Crystal, Symmetry, System, Theory, Remark, Result
tetragonal Nb2Ta, "I4/mmm, tetragonal", "(001)-oriented surface, film thickness 4.9 Å", rev-vdW-DF2, -, density of states within about 0.2 eV of the Fermi level 0.959 states/eV per atom
hexagonal InNb4B2P, "P-6m2, hexagonal", "(11-20)-oriented surface, film thickness 6.5 Å", HSE, -, density of states within about 0.2 eV of the Fermi level 0.315 states/eV per atom
Mg4Cu5Zn, P4/mmm, -, r²SCAN, -, density of states within about 0.2 eV of the Fermi level 0.262 states/eV per atom
Co2CaP2, -, "thin film exposing the (100) face, thickness: approx. 8 Å, indexing: ordered cell", r²SCAN, -, density of states within about 0.2 eV of the Fermi level 0.734 states/eV per atom
rhombohedral Pd6Ba2GeAs, "R-3m, rhombohedral", -, optPBE-vdW, -, density of states within about 0.2 eV of the Fermi level 0.421 states/eV per atom
tetragonal Ni4Fe5Mn, "P4mm, tetragonal", "(110)-oriented surface, film thickness 6.9 Å", HSE, "doubtful: the run may have ended in a false, metastable or unconverged electronic or spin state", density of states within about 0.2 eV of the Fermi level 0.302 states/eV per atom; spin polarisation near the Fermi level -40.28 %
trigonal AuPt2Sr6, "P-31m, trigonal", "(11-20)-oriented surface, film thickness 11.1 Å", r²SCAN+rVV10, doubtful, density of states within about 0.2 eV of the Fermi level 0.499 states/eV per atom
tetragonal Cu2PdHf2, "P4/mbm, tetragonal", "(100)-oriented surface, film thickness 3.4 Å", HSE, doubtful, density of states within about 0.2 eV of the Fermi level 0.677 states/eV per atom
monoclinic Mo2V, "C2/m, monoclinic", "(001)-oriented surface, film thickness 17.4 Å", MGGAC, -, density of states within about 0.2 eV of the Fermi level 0.643 states/eV per atom
monoclinic VTiHfSe6, "Cm, monoclinic", "two-dimensional (2D) nanosheet, 1L nanosheet", rVV10, -, density of states within about 0.2 eV of the Fermi level 0.492 states/eV per atom; spin polarisation near the Fermi level 78.77 %; largest spin moment on one atom 1.188 μB
SrMgPd2, R-3m, -, GGA-PBEsol, -, density of states within about 0.2 eV of the Fermi level 0.406 states/eV per atom; mean Fermi velocity 5.955 10⁵ m/s
orthorhombic Zn5Pd6Hf, "Cmmm, orthorhombic", "(010)-oriented surface, film thickness 12.0 Å", HSE12, doubtful, density of states within about 0.2 eV of the Fermi level 0.362 states/eV per atom
rhombohedral Ag2Pt3, "R-3m, rhombohedral", -, GGA-PBEsol, -, density of states within about 0.2 eV of the Fermi level 0.841 states/eV per atom
orthorhombic AuScY2, "Imm2, orthorhombic", -, DFT-LDA, -, density of states within about 0.2 eV of the Fermi level 1.084 states/eV per atom; mean Fermi velocity 2.515 10⁵ m/s
PtSc, -, "thin film exposing the (110) face, ca. 14 Å thick", GGA-PBEsol, -, density of states within about 0.2 eV of the Fermi level 0.618 states/eV per atom
AuBa3, -, "thin film exposing the (11-20) face, t ≈ 14 Å, outermost Au atoms replaced with Ag", r²SCAN, -, density of states within about 0.2 eV of the Fermi level 1.316 states/eV per atom